Calculated properties

According to GGA-PBEsol, monoclinic Ga₂Al₂NP₃ (Cm, No. 8) (+2% biaxial (100) strain at constant perpendicular cell length) (remark: doubtful) has a conduction-band effective mass of 0.17 m_e. At the r²SCAN+D3(BJ) level, orthorhombic SO₂ (Aea2, No. 41) (uniaxial strain ε = -1% along [010]) shows a conduction-band effective mass of 2.36 m_e.